Calculated properties

| Crystal | Symmetry | System | Theory | Remark | Added thermal resistivity at 300 K [m K/kW] |
|---|---|---|---|---|---|
| beta-Si3N4 | P63/m, No. 176 | carbon incorporated on the nitrogen sublattice (CN), N 2c site on the threefold axis, -1 charge state, free-carrier scattering neglected, defect concentration 1 × 10²⁰ cm⁻³, directionally averaged | PBEsol (partly with r2SCAN force constants) + T-matrix and Boltzmann transport | the same calculation in r2SCAN missed its lab check on dopants that give free carriers; the defect's scattering is probably a little low; the change in the bonds probably reaches beyond the atoms calculated; this method makes the pure crystal's conductivity far too high | 0.90 |